{"formula": "α-tin monoxide", "sg": "P4/nmm, No. 129", "case": "uniaxial strain ε = +1.6% along [001]", "xc": "r2SCAN+D3(BJ)", "remark": "doubtful: the gap is so narrow that the bands may be crossed or inverted", "calculated band gap [eV]": 0.14, "experiment": "unstrained SnO (P4/nmm): band gap = 0.7 eV (indirect, optical absorption)"}
{"formula": "Ge4SSe3", "sg": "Pmm2, No. 25", "case": "at 6 GPa", "xc": "rev-vdW-DF2", "volume [Å³ per atom]": 19.7}
{"formula": "MnAu", "sg": "Pm-3m, No. 221", "xc": "LDA", "remark": "not the ground state", "density of states within about 0.2 eV of the Fermi level [states/eV per atom]": 0.810, "mean Fermi velocity [10⁵ m/s]": 4.780, "spin polarisation near the Fermi level [%]": -57.55, "largest spin moment on one atom [μB]": 3.579, "experiment": "MnAu (distorted CsCl type, P4/mmm): ordered moment = 3.5 μB (for Mn)"}
{"formula": "beta-nickel monoaluminide", "case": "uniaxial strain ε = +2% along [111]", "xc": "PET-OMAD-S (machine-learned potential)", "energy relative to the unstrained cell [meV/atom]": 3.685, "uniaxial stress, positive in tension [GPa]": 4.913}
{"formula": "zinc-blende gallium phosphide", "sg": "F-43m, No. 216", "xc": "RPBE+D3", "calculated smallest direct gap [eV]": 1.813, "experiment": "smallest direct gap = 2.78 eV (298 K, at zone centre)"}
{"formula": "NbP", "sg": "P-6m2", "xc": "WC", "remark": "doubtful", "density of states within about 0.2 eV of the Fermi level [states/eV per atom]": 0.261}
{"formula": "GeSi3O8", "sg": "C2/m, No. 12", "case": "+0.75% isotropic strain within the (010) plane", "xc": "HSE06", "calculated band gap [eV]": 5.49}
{"formula": "ScGe2SbTe5", "sg": "P3m1, No. 156", "xc": "rev-vdW-DF2", "hole mass (harmonic mean over directions) [m_e]": 0.130}